Calculated properties

| compound | symmetry | system | theory | theoretical electronic band gap [eV] |
|---|---|---|---|---|
| Si₂Y | - | (110)-oriented film, ~8 Å thick, outermost Y replaced by Sc | HISS+SOC | 0.0 |
| (112̄0)-oriented BaF₆Os surface | R3̄m, rhombohedral | 3.8 Å slab | HISS | 3.4 |
| CuHfPt₂ | I4/mmm, tetragonal | - | DFT (r2SCAN) | 0.0 |
| BiMg₂SbSr | Cm, monoclinic | - | AM05 | 0.9 |